Calculations on Cd2Hg3S3Se2 (R3m, rhombohedral) with PBEsol yield a formation energy of -0.3 eV per atom.